the gas-phase reaction RuF5 → RuF4 + F | a collision-limit estimate on CCSD(T)//PBE0-D3(BJ) with Lindemann falloff (remark: not checked against measurements) | decadic logarithm of the maximum rate coefficient in s⁻¹ at 300 °C in 100 Pa of N2 -4.9
a-InGaZnO4 at a low density of 5.24 g/cm³, O atom (bonded to 1 In and 2 Zn; to 2 In and 2 Zn without the defect; 1.92 Å from the defect) at an O vacancy holding one H (charge +1; as H on metal; the missing O was bonded to 1 In, 1 Ga and 1 Zn; nearest metals In at 2.1 Å, Zn at 2.4 Å, Ga at 3.3 Å, In at 3.5 Å and Zn at 3.7 Å) | HSE06 on r2SCAN geometries (remark: such values missed their lab check; a learned potential made the glass; includes a lasting rearrangement of the glass; the sign means little, as η is near 1) | NQCC C_Q for ¹⁷O -5.88 MHz
O vacancy with added 2 F near the interface of HfO2/SiO2 on Si0.75Ge0.25(001) strained to Si, distance to interface 1: 0.1 Å, in the a-SiO2 that adjoins the (001)-oriented top surface of Si0.75Ge0.25 there | hybrid DFT (HSE06) (remark: one site in one model) | total spin magnetic moment (q = 0) 0.00 Bohr magnetons
diamond cubic Si (space group No. 227), N(Si)-Sn(Si) associate, charge 0, spin 1/2, about C3v symmetry, nucleus: Si with 4 Si at 2.34 to 2.36 Å, 3.94 Å from the atom with the most spin, mean of 3 alike | hybrid DFT (HSE06) (remark: the isotropic part lacks core polarization) | ²⁹Si isotropic hyperfine coupling constant -20.7 MHz | axial spin-dipolar term b of the ²⁹Si A-tensor (A∥ = a_iso + 2b) -2.34 MHz
dissociation of adsorbed SiH2SiH2 into 2 adsorbed SiH2 on the Si-terminated NiSi2(111) surface | harmonic transition-state theory on rev-vdW-DF2 (remark: this method missed its lab check on barriers) | log10 of the forward rate coefficient in s⁻¹ at 200 °C 1.7 | log10 of the forward rate coefficient in s⁻¹ at 300 °C 3.6 | log10 of the forward rate coefficient in s⁻¹ at 400 °C 4.9 | log10 of the reverse rate constant in s⁻¹ at 300 °C, per site at unit coverages 7.0
isolated slab with 8 metal-atom layers built from bulk ferroelectric Pca21 HfO2 in the (111) orientation, polarization along c, 1 F⁻ adsorbed on the positive surface and 1 O replaced by F on the negative surface per 45 Å² cell | r2SCAN+rVV10 (remark: not checked against measurements) | diagonal component of the surface stress tensor along the 7.11 Å cell edge (tension positive) 4.35 N/m | in-plane surface stress normal to the 7.11 Å lattice vector (positive = tensile) 3.37 N/m | magnitude of the surface stress f_xy (x along the 7.11 Å cell edge) 0.08 N/m
cubic PtAg3 (space group No. 221) | DFT (PBEsol) (remark: not checked against measurements) | ρ₀λ figure of merit in the constant-mean-free-path approximation 9.75 ×10⁻¹⁶ Ω m²
IrH adsorbed on Ir(111) | RPBE//rev-vdW-DF2 (remark: the same calculation in rev-vdW-DF2 missed its lab check) | formation energy from bulk Ir and gaseous H2 1.23 eV
Ru(0001) with adsorbed CCHCHC(CH)CHC | rev-vdW-DF2 | nearest surface Ru distance from adsorbate C 1.99 Å | longest intra-adsorbate C-C bond length 1.50 Å
fluorine incorporated in place of oxygen in an amorphous oxide of In, Ga and Zn in the atomic ratio 3:1:1, O site, pre-defect bonds to In of 2.03/2.06/2.09 Å, E_F = E_C, vs. ½F2 and ½O2 | DD-PBE0 (remark: a learned potential made the glass; not checked against measurements; one site in one model) | E_form, charge state +1 -1.28 eV
amorphous InGaZnO_x (In/Ga/Zn molar ratio 1/3/2), O atom (bonded to 2 Ga and 1 Zn; 2.70 Å from the defect) at an O vacancy holding two H (charge +2; as one H on metal and a hydroxyl; the missing O was bonded to 1 In, 1 Ga and 2 Zn; nearest metals Ga at 1.7 Å, Zn at 2.1 Å, Zn at 2.3 Å, In at 2.8 Å and Ga at 3.5 Å) | LAK on r2SCAN geometries (remark: such values missed their lab check; a learned potential made the glass) | NQCC C_Q for ¹⁷O 4.62 MHz
α-cristobalite SiO2(101) surface with 4.9 single silanol groups per nm², N atom (in C8H21HfN2O2; bonded to 2 C and Hf; one of 2 alike) of the adsorbed product of the step O-Hf(NEtMe)3* + glycol → O-Hf(NEtMe)2(OCH2CH2OH)* + HNEtMe (earlier: Hf(NEtMe)4 binds at O-H and loses NEtMe as HNEtMe), adsorption density 0.61 nm⁻² | HSE06 ΔSCF on r2SCAN+rVV10 geometries (remark: not checked against measurements; the product may have lower forms) | XPS chemical shift of N 1s referenced to N bonded to 2 C and one Hf in TEMAHf vapor 0.23 eV